Computed values

According to transition-state theory on rev-vdW-DF2//r2SCAN+rVV10, methoxytrimethylsilane adsorbed on amorphous HfO2 with 6.7 OH per nm² (1.19 nm² cell) (remark: not checked against measurements; one patch of a glass that a learned potential made) has an Arrhenius E_des for intact molecular desorption at 250 °C of 0.93 eV, a decadic logarithm of the molecular desorption rate constant in s⁻¹ at 150 °C of 7.7, a decadic logarithm of the molecular desorption rate constant in s⁻¹ at 250 °C of 9.8, a decadic logarithm of the molecular desorption rate constant in s⁻¹ at 350 °C of 11.2 and a decadic logarithm of the molecular desorption rate constant in s⁻¹ at 450 °C of 12.2.
At the transition-state theory on r2SCAN+rVV10 level, RuO4 adsorbed on a full inhibitor layer of ethanol (bound by EtOH → C2H5O* + ½ H2; 6.7 per nm²), less one molecule per cell, on clean TiN(100) (1.78 nm² supercell) (remark: not checked against measurements; with estimated vibrations) shows an Arrhenius E_des for intact molecular desorption at 250 °C of 6.64 eV, a log10 of the attempt frequency for molecular desorption in s⁻¹ at 250 °C of 17.8, a decadic logarithm of the molecular desorption rate constant in s⁻¹ at 150 °C of -61.3, a decadic logarithm of the molecular desorption rate constant in s⁻¹ at 250 °C of -46.2 and a decadic logarithm of the molecular desorption rate constant in s⁻¹ at 350 °C of -35.9.
According to transition-state theory on optB88-vdW//r2SCAN+rVV10, FC6H4NH2 adsorbed on bare Ru(0001) (1.01 nm² cell) (remark: not checked against measurements) has an Arrhenius E_des for intact molecular desorption at 250 °C of 2.61 eV, a decadic logarithm of the molecular desorption rate constant in s⁻¹ at 150 °C of -12.1, a decadic logarithm of the molecular desorption rate constant in s⁻¹ at 250 °C of -6.1, a decadic logarithm of the molecular desorption rate constant in s⁻¹ at 350 °C of -2.1 and a decadic logarithm of the molecular desorption rate constant in s⁻¹ at 450 °C of 0.8.
According to transition-state theory on HSE06-D3(BJ)//r2SCAN+rVV10, bis(ethylcyclopentadienyl)ruthenium adsorbed on a full inhibitor layer of pivalic acid (bound by tBuCOOH + OH* → C5H9O2* + H2O; 0.7 per nm²) on amorphous SiO2 with a methylated surface, used as a model of SiOCH, having 2.8 Si-CH3 and 1.4 OH per square nanometer (1.45 nm² supercell) (remark: not checked against measurements; one patch of a glass that a learned potential made; the slab may have a lower form; with estimated vibrations) has an Arrhenius E_des for intact molecular desorption at 250 °C of 0.73 eV, a decadic logarithm of the molecular desorption rate constant in s⁻¹ at 150 °C of 9.6, a decadic logarithm of the molecular desorption rate constant in s⁻¹ at 250 °C of 11.2 and a decadic logarithm of the molecular desorption rate constant in s⁻¹ at 350 °C of 12.3.
At the transition-state theory on optB88-vdW//r2SCAN+rVV10 level, Hf(NO3)4 adsorbed on a full inhibitor layer of acetylacetone (enol) (bound by Hacac → C5H7O2* + ½ H2; 2.7 per nm²) on bare Cu(111) (1.48 nm² cell) (remark: not checked against measurements; the inhibitors move aside, over an unknown barrier; with estimated vibrations) shows an Arrhenius E_des for intact molecular desorption at 250 °C of 1.56 eV, a decadic logarithm of the molecular desorption rate constant in s⁻¹ at 150 °C of -0.9, a decadic logarithm of the molecular desorption rate constant in s⁻¹ at 250 °C of 2.7 and a decadic logarithm of the molecular desorption rate constant in s⁻¹ at 350 °C of 5.1.
At the transition-state theory on HSE06-D3(BJ)//r2SCAN+rVV10 level, tricarbonyl(trimethylenemethane)ruthenium adsorbed on a full inhibitor layer of butylphosphonic acid (bound by BuPO3H2 + OH* → PC4H10O3* + H2O; 1.4 per nm²), less one molecule per cell, on amorphous WO3 with 4.1 OH per nm² (a model of tungsten's native oxide) (1.46 nm² cell) (remark: not checked against measurements; one patch of a glass that a learned potential made; with estimated vibrations) shows an Arrhenius E_des for intact molecular desorption at 250 °C of 0.75 eV, a decadic logarithm of the molecular desorption rate constant in s⁻¹ at 150 °C of 8.6, a decadic logarithm of the molecular desorption rate constant in s⁻¹ at 250 °C of 10.4 and a decadic logarithm of the molecular desorption rate constant in s⁻¹ at 350 °C of 11.5.
At the transition-state theory on rev-vdW-DF2//r2SCAN+rVV10 level, tetrakis(dimethylamido)titanium adsorbed on non-crystalline Al2O3 with 7.2 surface OH groups per square nanometer (1.11 nm² supercell) (remark: not checked against measurements; one patch of a glass that a learned potential made; the slab has a lower form) shows an Arrhenius E_des for intact molecular desorption at 250 °C of 1.17 eV, a decadic logarithm of the molecular desorption rate constant in s⁻¹ at 150 °C of 8.3, a decadic logarithm of the molecular desorption rate constant in s⁻¹ at 250 °C of 11.0 and a decadic logarithm of the molecular desorption rate constant in s⁻¹ at 350 °C of 12.8.
At the transition-state theory on HSE06-D3(BJ)//r2SCAN+rVV10 level, 3-hexyne adsorbed on a-MoO3 with 4.1 OH/nm² (Mo native oxide model) (1.46 nm² supercell) (remark: not checked against measurements; one patch of a glass that a learned potential made) shows an Arrhenius E_des for intact molecular desorption at 250 °C of 0.56 eV, a decadic logarithm of the molecular desorption rate constant in s⁻¹ at 150 °C of 10.1, a decadic logarithm of the molecular desorption rate constant in s⁻¹ at 250 °C of 11.4, a decadic logarithm of the molecular desorption rate constant in s⁻¹ at 350 °C of 12.2 and a decadic logarithm of the molecular desorption rate constant in s⁻¹ at 450 °C of 12.8.